First-principles data

When trigonal Y3AsS2 (space group P-3m1, trigonal) is calculated with DFT (r2SCAN), the shear modulus μ is 57 GPa and the E is 141 GPa.
We ran r2SCAN+U on rhombohedral BaCo2As2O8 (space group R-3, rhombohedral) and found that its shear modulus μ is 41 GPa and its E is 102 GPa.
We ran r2SCAN+rVV10 on tetragonal HgCsBrCl2 (space group P4/mmm, tetragonal) and found that its shear modulus μ is 13 GPa and its E is 35 GPa.
We ran DFT (r2SCAN) on orthorhombic La3AsN2 (space group Pmmn, orthorhombic) and found that its shear modulus μ is 29 GPa and its E is 75 GPa.
When cubic Ta3TiN4 (space group Pm-3m, cubic) is calculated with DFT (r2SCAN), the shear modulus μ is 144 GPa and the E is 380 GPa.
We ran DFT (r2SCAN) on cubic Ir2In2O7 (space group Fd-3m, cubic) and found that its shear modulus μ is 89 GPa and its E is 235 GPa.
When monoclinic KC4O3N2H4I (space group P2_1/c, monoclinic) is calculated with DFT (r2SCAN), the shear modulus μ is 5 GPa and the E is 14 GPa.
We ran DFT (r2SCAN) on tetragonal Bi3Ba7O2 (space group I4/mmm, tetragonal) and found that its shear modulus μ is 17 GPa and its E is 44 GPa.
When cubic SnMo7W24 (space group Fm-3m, cubic) is calculated with DFT (PBEsol), the shear modulus μ is 143 GPa and the E is 372 GPa.
When monoclinic IrPr2Si2 (space group C2/m, monoclinic) is calculated with DFT (r2SCAN), the shear modulus μ is 55 GPa and the E is 137 GPa.
We ran DFT (r2SCAN) on Ti2Ge3Si (space group Pmma) and found that its shear modulus μ is 88 GPa and its E is 211 GPa.
We ran DFT (r2SCAN) on Cu2ZnSiSeS3 (space group P1) and found that its shear modulus μ is 37 GPa and its E is 96 GPa.
When cubic Ir6Sc2B (space group Fm-3m, cubic) is calculated with DFT (r2SCAN), the shear modulus μ is 143 GPa and the E is 363 GPa.
When orthorhombic V2Ni3O8 (space group Cmce, orthorhombic) is calculated with DFT (r2SCAN), the shear modulus μ is 72 GPa and the E is 185 GPa.
We ran DFT (r2SCAN) on rhombohedral Co3MnZrSc (space group R3m, rhombohedral) and found that its shear modulus μ is 53 GPa and its E is 140 GPa.
We ran r2SCAN+rVV10 on tetragonal Cu4RbSe3 (space group P4/mmm, tetragonal) and found that its shear modulus μ is 18 GPa and its E is 49 GPa.